First-principles data

monoclinic SiGeCO6 (space group P2) by DFT-r2SCAN (remark: doubtful: it includes the strain energy of another functional's geometry) => energy of mixing from Si2GeO6 and GeC2O6 in the C222 structure -26.79 meV/atom